Computed values

Y₄C₂Bi in No. 63 by r2SCAN → DOS at the Fermi level (SOC included) 0.20 per eV per atom
RbInBiH in No. 160 by r²SCAN+rVV10 → DOS at the Fermi level (SOC included) 0.003 per eV per atom